{"formula": "Li3 P2 Sc1", "sg": "P3̄m1", "xc": "r2SCAN", "ΔH_f [eV per atom]": -1.07}